Formula, Case, Functional, Remark, Energy relative to the preferred form with site symmetry m [eV], Mean nearest-neighbor distance of F [Å], Displacement of F from the lattice site [Å], Magnetic moment per dopant [μB]
2H-MoSe2 (P63/mmc) with F on 6.25% of the Se sites (2.0×10²¹ cm⁻³), "bulk layered crystal, periodic array of neutral dopants, at the undoped r2SCAN+rVV10 lattice, a competing form, site symmetry 3m", r²SCAN+rVV10, not checked against measurements, 0.14, 2.279, 0.40, 1